1. triclinic Hf4S4SeTe3 (P1), substitutional P impurity at the Te site (site 3 of 3), 1 out of 6: optB88-vdW (remark: doubtful: the average over energy may be far from the value at the Fermi level itself, and can even change the other way) density of states within about 0.4 eV of the Fermi energy 0.202 states/eV per atom
2. Ba2AuIn3Al4 (P-4m2): HISS density of states within about 0.4 eV of the Fermi energy 0.262 states/eV per atom
3. monoclinic Sc6S5 (C2/m): r²SCAN+D3(BJ) density of states within about 0.4 eV of the Fermi energy 0.492 states/eV per atom
4. SrPtGa6 (P4/mmm), neutral Ga-on-Pt antisite, 32-atom cell: HISS (remark: doubtful) density of states within about 0.4 eV of the Fermi energy 0.206 states/eV per atom
5. tetragonal MoHfN (P4/nmm): DFT-PBEsol density of states within about 0.4 eV of the Fermi energy 0.417 states/eV per atom
6. tetragonal Ga5MoSc2 (I4mm): HSEsol density of states within about 0.4 eV of the Fermi energy 0.332 states/eV per atom
7. cubic PtCoBa2O6 (Fm-3m), substitutional Zn impurity at the Co site, 1 out of 4: DFT-r2SCAN (remark: not the ground state) density of states within about 0.4 eV of the Fermi energy 0.436 states/eV per atom, spin polarization ratio near the Fermi energy -81.14 %, total magnetization of the cell 17 μ_B, highest spin magnetic moment among all atomic sites 2.946 μ_B
8. trigonal Ir2CaBa3O9 (P-3m1), neutral Ba vacancy (site 2 of 2), 30-atom supercell: r²SCAN+rVV10 (remark: doubtful) density of states within about 0.4 eV of the Fermi energy 0.312 states/eV per atom, spin polarization ratio near the Fermi energy -42.50 %, total magnetization of the cell 4.009 μ_B, highest spin magnetic moment among all atomic sites 1.031 μ_B
9. rhombohedral HfSrP2 (R3m): OFR2 density of states within about 0.4 eV of the Fermi energy 0.156 states/eV per atom
10. trigonal SnCu2SrSb2 (P-3m1), substitutional P impurity at the Sb site, 1 out of 8: DFT-HSE06 density of states within about 0.4 eV of the Fermi energy 0.100 states/eV per atom
11. Ca2Pt3InAl4 (P-4m2), neutral Ca interstitial, 30-atom cell: rev-vdW-DF2 density of states within about 0.4 eV of the Fermi energy 0.456 states/eV per atom
12. Ti2TaSn (P42/mmc), neutral Ta vacancy, 32-atom cell: DFT-r2SCAN density of states within about 0.4 eV of the Fermi energy 1.249 states/eV per atom
13. orthorhombic Pd3PtLa4 (Pmm2): HSEsol density of states within about 0.4 eV of the Fermi energy 0.643 states/eV per atom
14. tetragonal Hf3Si2 (P4/mbm), substitutional Ni impurity at the Si site, 1 out of 12: DFT-r2SCAN density of states within about 0.4 eV of the Fermi energy 0.672 states/eV per atom
15. orthorhombic MoTiHf2N2 (Amm2), substitutional S impurity at the N site (next to 4 Hf, 1 Mo and 1 Ti), 1 out of 8: DFT-r2SCAN density of states within about 0.4 eV of the Fermi energy 0.550 states/eV per atom
16. tetragonal CuIr5Mg2B2 (P4/mbm): optPBE-vdW (remark: doubtful) density of states within about 0.4 eV of the Fermi energy 0.522 states/eV per atom
17. cubic SnCo4Sb12 (Im-3), neutral Sb vacancy, 34-atom supercell: DFT-r2SCAN density of states within about 0.4 eV of the Fermi energy 0.238 states/eV per atom
18. triclinic Bi3Zn2Ca2 (P-1), substitutional Pb impurity at the Bi site (next to 1 Bi, 6 Ca and 1 Zn), 1 out of 12: N12 density of states within about 0.4 eV of the Fermi energy 0.203 states/eV per atom
19. hexagonal Rh6HfSiP3 (P-6), substitutional C impurity at the P site, C doping level: 16.7%: LAK density of states within about 0.4 eV of the Fermi energy 0.420 states/eV per atom
20. Zr3GeN2 (P63/mmc), neutral N-on-Ge antisite, 36-atom cell: HISS density of states within about 0.4 eV of the Fermi energy 0.303 states/eV per atom
21. TiMo2Al8 (Cm), neutral Al vacancy (site 3 of 8), 33-atom cell: DFT-PBEsol density of states within about 0.4 eV of the Fermi energy 0.468 states/eV per atom
22. Zr9Mo3PdRh5 (P312), far pair: DFT-HSE06 density of states within about 0.4 eV of the Fermi energy 0.439 states/eV per atom
23. tetragonal Zn4PtHf5 (P4/mmm): DFT-PBEsol density of states within about 0.4 eV of the Fermi energy 0.572 states/eV per atom
24. hexagonal Hf3C2Si (P63/mmc), substitutional Mo impurity at the Hf site (3-fold site), 1 out of 18: r²SCAN+D3(BJ) density of states within about 0.4 eV of the Fermi energy 0.273 states/eV per atom
25. tetragonal FeMnSi2 (P4/mmm), substitutional Zn impurity at the Fe site, 1 out of 8: HSE12s density of states within about 0.4 eV of the Fermi energy 0.180 states/eV per atom
26. CaSc2Cu9 (C2/m): DFT (LDA) (remark: doubtful: the k-mesh, or the interpolation on it, may be too coarse) density of states within about 0.4 eV of the Fermi energy 0.651 states/eV per atom
27. tetragonal PdPtSi (P4/nmm), neutral Pt antisite on the Pd site, 24-atom supercell: DFT-r2SCAN density of states within about 0.4 eV of the Fermi energy 0.199 states/eV per atom
28. hexagonal AlNb4C3 (P63/mmc), substitutional Li impurity at the Al site, Li doping level: 25%: BEEF-vdW density of states within about 0.4 eV of the Fermi energy 0.341 states/eV per atom
29. monoclinic Ti5MgN6 (C2/m), substitutional Zr impurity at the Ti site (site 3 of 3), 1 out of 15: r²SCAN+SOC density of states within about 0.4 eV of the Fermi energy 0.307 states/eV per atom
30. Hf3ZrN4 (P-6m2): DFT (LDA) density of states within about 0.4 eV of the Fermi energy 0.253 states/eV per atom
31. tetragonal BiLa2Te (I41/amd), neutral La self-interstitial, 32-atom supercell: DFT-PBEsol density of states within about 0.4 eV of the Fermi energy 0.609 states/eV per atom
32. tetragonal Ga3Nb4Ta (I4/mcm): DFT-r2SCAN density of states within about 0.4 eV of the Fermi energy 0.616 states/eV per atom